{"compound": "C10H13N3O3", "space_group": "P21", "method": "r2SCAN+rVV10 shifted to the HSE06 gap", "refractive index at 589 nm in a direction 42° from the a axis": 1.75, "index of refraction for b-polarized light (589 nm)": 1.95, "index of refraction at 589 nm for light polarized 36° from the c-axis": 2.88}
{"compound": "monoclinic La₅Ir₂O₁₂", "space_group": "C2/m, monoclinic", "method": "r2SCAN shifted to the HSE06 gap", "index of refraction for b-polarized light (589 nm)": 1.44, "index of refraction at 589 nm for light polarized 6° from the c-axis": 2.16, "RI at 589 nm (almost normal to the bc plane)": 2.43}
{"compound": "LiNbSe3", "space_group": "Cc", "method": "r2SCAN shifted to the HSE06 gap", "refractive index at 589 nm for light polarized along c": 3.48, "index of refraction for 589 nm light polarized perpendicular to the bc-plane": 3.06, "index of refraction for b-polarized light (589 nm)": 3.22}
{"compound": "KCd2MnBr8", "space_group": "P-1", "method": "r2SCAN+U+rVV10 shifted to the HSE06 gap", "index of refraction at 589 nm for light polarized 47° from the c-axis": 0.95, "refractive index for 589 nm light polarised at an angle of 30° to the b-axis": 1.37, "index of refraction at 589 nm for light polarized 44° from the c-axis": 1.87}
{"compound": "Sr2AuN", "space_group": "R3m", "method": "r2SCAN shifted to the HSE06 gap", "n⊥c (λ = 589 nm)": 3.62, "refractive index at 589 nm for light polarized along c": 4.23}
{"compound": "tetragonal Eu₂Be₂GeO₇", "space_group": "P4̄2₁m, tetragonal", "method": "r2SCAN shifted to the HSE06 gap", "n⊥c (λ = 589 nm)": 1.96, "refractive index at 589 nm for light polarized along c": 1.89}
{"compound": "Li2PbUO6", "space_group": "R3", "method": "r2SCAN shifted to the HSE06 gap", "n⊥c (λ = 589 nm)": 2.30, "refractive index at 589 nm for light polarized along c": 2.31}
{"compound": "RbCd(CO3)F", "space_group": "P-6m2", "method": "r2SCAN shifted to the HSE06 gap", "n⊥c (λ = 589 nm)": 1.69, "refractive index at 589 nm for light polarized along c": 1.56}